When the reaction SiH2Br2(g) → SiH2Br* + Br* (dissociative adsorption) at two bonded surface atoms (bare Si and bare Si) on otherwise hydrogen-terminated Si(110) surface (cell area 1.25 nm²) is calculated with r2SCAN+rVV10 (remark: its k-points omit Γ, so the gap may be too wide), the energy of the slab's highest occupied state with respect to vacuum prior to reaction is -5.14 eV and the slab LUMO energy relative to vacuum before the reaction step is -4.16 eV.
We ran r2SCAN+rVV10 on the etch step (*O)SiF3 + H(g) → *OH + SiF3(g) (H• breaking the last Si-O back bond, from the O side; once the site has reacted with 2 HF) on F/α-cristobalite SiO2(101) at a coverage of 4.9 nm⁻² (cell area 1.63 nm²) and found that its highest occupied eigenvalue of the reacted slab, referenced to the vacuum level, with no gas-phase products present is -9.03 eV, its E_LUMO of the reacted slab (E_vac = 0, any gas product removed) is -2.18 eV and its change in perpendicular dipole moment per cell from the starting surface to the end of the step (positive towards the vacuum, any evolved gas removed) is 0.07 e Å.
When β-Si3N4(0001) with 6.0 NH2 and 6.0 NH per nm², after adsorbing 2.7 HF per nm² (1.50 nm² cell) is calculated with HSE06//r2SCAN+rVV10, the E_HOMO of the slab (vs. vacuum level) is -5.36 eV and the conduction band edge position of the slab vs. vacuum is -0.71 eV.
When an inhibitor layer of pyridine (bound by pyridine → pyridine*) on amorphous HfO2 with 6.7 OH per nm² (1.19 nm² cell, 0.8 molecules per nm²) is calculated with r2SCAN+rVV10 (remark: one patch of a glass that a learned potential made; this layer may not form), the absolute energy of the slab's highest occupied level (vs. vacuum) is -5.29 eV and the E_LUMO of the slab relative to E_vac is -2.08 eV.